Simulation summary

Crystal & Symmetry & Case & Functional & Remark & Result \\
\hline
corundum (Al$_{2}$O$_{3}$) & - & yttrium dopant on an aluminum site paired with interstitial oxygen, C1-symmetric defect with net charge 0 & PBEsol at r2SCAN's lattice & - & bond length O-O (at the defect) 1.421 Å \\
bixbyite In$_{2}$O$_{3}$ & Ia-3, no. 206 & tin dopant on an indium site paired with interstitial oxygen, C1-symmetric defect with net charge +1 & HSE06 at r2SCAN's lattice & - & bond length O-O (at the defect) 1.447 Å \\
TiN(111) with a complete NH monolayer at the would-be N positions & - & O atom (bonded to O, and to Ti of the surface; one of 2 alike) of intact adsorbed O2, adsorbed at an areal density of 1.08/nm² & r2SCAN+rVV10 & an idealized termination; a bond of the surface opens & bond length O-O 1.47 Å; bond length O-Ti (to the surface) 1.85 Å; height above the adsorbate-free surface's top heavy atom 2.5 Å \\
α-cristobalite SiO$_{2}$(101) bearing 4.9 Si-H bonds per nm² & - & O atom (in HO2; bonded to O, and to Si of the surface) of reacted O3 (split into OH (with H from the slab, on Si) and HO2 (with H from the slab, on Si)), adsorbed at an areal density of 0.61/nm² & r2SCAN+rVV10 & other products may be lower & bond length O-O 1.47 Å; bond length O-Si (to the surface) 1.65 Å; height above the adsorbate-free surface's top heavy atom 1.5 Å \\
cubic Y2O3 & Ia-3 & interstitial O next to interstitial O, charge 0, C1 symmetry & PBEsol at r2SCAN's lattice & - & bond length O-O (the shortest at the defect) 1.461 Å; bond length O-O (the 2nd shortest at the defect) 1.470 Å \\
hydroxyl-covered hexagonal La$_{2}$O$_{3}$(0001) bearing 10.0 OH groups per square nanometer & - & surface O atom (bonded to O and 3 La; 2.7 Å below the adsorbate-free surface's top heavy atom) beside reacted ClF3 (split into ClF2 (on La) and F (on La)), adsorbed at an areal density of 0.83/nm² & r2SCAN+rVV10 & one of several forms of this termination; the surface is metastable, as it has a lower form; other products may be lower & bond length O-O 1.46 Å; shortest bond length O-La 2.41 Å; longest bond length O-La 2.56 Å \\
HfO$_{2}$ & Pca2$_{1}$, no. 29 & interstitial oxygen paired with interstitial oxygen, q = +2, 3-coordinate O site, point group C1 & DFT (r2SCAN) & - & bond length O-O (the 3rd shortest at the defect) 1.479 Å; bond length O-O (the 2nd shortest at the defect) 1.465 Å; bond length O-O (the shortest at the defect) 1.461 Å; net spin moment 0 μB \\
bare cubic TaN(100), distorted & - & O atom (bonded to 2 O) of intact adsorbed O3, coverage 0.65 per nm² & r2SCAN+rVV10 & the thin slab distorts; the surface is metastable, as it has a lower form; at best metastable, as a reacted form is lower & bond length O-O 1.45 Å; height above the adsorbate-free surface's top heavy atom 2.2 Å \\